Calculated properties

Compound  Space group  Case  Method  Remark  Result  expt.
CdSb2  P43212  -  r2SCAN  -  density 5.473 g/cm³; mean distance to the nearest neighbour 2.807 Å; lattice constant a 6.216 Å; lattice constant c 22.36 Å; mean distance from the Sb site to its 2 nearest neighbours 2.815 Å  -
CuPt-ordered Ga2PAs  R3m  +1% biaxial strain in the (0001) plane  r2SCAN  -  calculated smallest direct gap 1.322 eV  GaP0.5As0.5 (alloy, F-43m): smallest direct gap 2.04 eV (polycrystal, 1e+17 carriers per cm³, 300 K, electroreflectance)
In<sub>4</sub>Ga<sub>3</sub>P<sub>2</sub>As<sub>5</sub>  R3m  -  LDA  doubtful: it includes the strain energy of another functional's geometry  formation energy -0.22 eV per atom  -
Ga<sub>4</sub>Al<sub>2</sub>BP<sub>7</sub>  R3m  -  r2SCAN  -  formation energy -0.46 eV per atom  -